r2SCAN+SOC gives Sc3SbSe2 (C2/c, #15) a density of states within about 0.4 eV of the Fermi energy of 0.534 states/eV per atom.
DFT-PBEsol gives a neutral carbon interstitial defect (C_i) in Ti-Al-Sn compound Ti2AlSn (P4/mmm, #123) (32-atom cell, from the pure elements) an E_f of -0.6 eV.
optPBE-vdW gives Ti8MoSi3C3 (P1) (close pair) a density of states within about 0.4 eV of the Fermi energy of 0.569 states/eV per atom.
DFT (r2SCAN) gives a (101) film of Pd4Si (about 9 Å thick, with Ag for the outermost Pd) a workfunction of 4.4 eV.
PET-OMat-S (machine-learned potential) predicts that the (100) face of Co-Pd compound Co6Pd (I4/mmm, #139) (6.3 Å film) has a surface energy per unit area of 2.2 J m⁻².
hybrid DFT (HSE06) gives TaIrCu3Ni (R3m) a V/N of 12 Å³/atom.
r2SCAN+D3(BJ) gives yttrium on the bismuth site (Y_Bi) (site 3 of 3) in tsumoite (bismuth monotelluride) (1 in 18) (remark: doubtful) an energy of substitution of -0.7 eV.
HSE12s gives the (001) surface of Mg3Zn9Al2 (Immm) (11.7 Å film) a density of states within about 0.2 eV of the Fermi energy of 0.297 states/eV per atom.
DFT (r2SCAN) predicts that manganese on the silicon site (Mn_Si) (next to 2 Ge and 2 Sn) in Sn3Ge3Si2 (Pmm2, #25) (1 in 8) (remark: doubtful: the moment doesn't fit the electron count, so bands are partly filled on this k-mesh) has a net spin magnetisation per cell of 3.667 Bohr magnetons and a largest atomic spin magnetic moment of 3.933 Bohr magnetons.
optPBE-vdW gives bismuth on the selenium site (Bi_Se) (site 4 of 4) in Pt4SSe4Te3 (P1, #1) (1 in 8) (remark: doubtful: it includes the strain energy of another functional's geometry) an energy of substitution of 0.2 eV.
hybrid DFT (HSE06) predicts that the (10-10) face of Y-Ni-Cu-Al compound Y3Ni2CuAl3 (P-62m, #189) (18.1 Å film) has a density of states within about 0.2 eV of the Fermi energy of 0.564 states/eV per atom.
DFT (r2SCAN) predicts that a neutral Sb vacancy in AgSbSe3 (C2/m) (30-atom cell) has a density of states within about 0.4 eV of the Fermi energy of 0.423 states/eV per atom.
DFT (LDA) gives selenium on the phosphorus site (Se_P) in CuPS (Pnma, #62) (1 in 8) (remark: doubtful: it includes the strain energy of another functional's geometry) an energy of substitution of 1.0 eV.
DFT-PBEsol predicts that the (11-20) surface of Ti2SnN (R3m) (6.1 Å film) has a workfunction of 3.7 eV.
DFT (r2SCAN) predicts that a neutral manganese vacancy defect (Vac_Mn) in Hf-Mn-Pt compound HfMn2Pt9 (P4/mmm, #123) (24-atom cell) has a density of states within about 0.4 eV of the Fermi energy of 0.728 states/eV per atom, a spin polarisation near the Fermi level of 12.07 %, a net spin magnetisation per cell of 13.25 Bohr magnetons and a largest atomic spin magnetic moment of 4.210 Bohr magnetons.
r2SCAN+SOC predicts that α′-Ag3In (Pm-3m) (remark: doubtful) has a density of states within about 0.4 eV of the Fermi energy of 0.310 states/eV per atom.
r2SCAN+D3(BJ) gives S substituting for O in NaO (P63/mmc) (1 in 16) an energy of substitution of 0.7 eV.
DFT-PBEsol predicts that copper on the zinc site (Cu_Zn) in Sr-Zn compound Sr4Zn (I4/mmm, #139) (1 in 5) has a density of states within about 0.4 eV of the Fermi energy of 1.086 states/eV per atom.
DFT (r2SCAN) predicts that a neutral indium vacancy defect (Vac_In) in palladium indium oxide (Pd2InO4) (I4_1/a, #88) (28-atom cell) has a density of states within about 0.4 eV of the Fermi energy of 0.596 states/eV per atom.
hybrid DFT (HSE06) gives a neutral Au vacancy (site 2 of 4) in Au4AgCu2Sn5 (P3m1) (36-atom cell) a density of states within about 0.4 eV of the Fermi energy of 0.330 states/eV per atom.
hybrid DFT (HSE06) predicts that a (11-20)-cut slab of lithium tin bismuth telluride (LiSn3BiTe5) (about 9 Å thick (on the ordered crystal's own axes)) has a calculated minimum direct band gap of 0.983 eV.
EAM (force field) gives the (110) face of Ta-W-Mo compound TaW5Mo4 (P4/mmm, #123) (8.9 Å film) a surface energy per unit area of 2.3 J m⁻².
DFT (r2SCAN) predicts that calcium lanthanum cobalt arsenide (CaLaCo4As4) (P4/mmm, #123) (remark: doubtful) has a ΔE_f of -0.7 eV atom⁻¹.
DFT (r2SCAN) predicts that the (010) face of yttrium scandium indium selenide (Y2ScIn3Se6) (C2/m, #12) (18.0 Å film) has a calculated minimum direct band gap of 0.971 eV.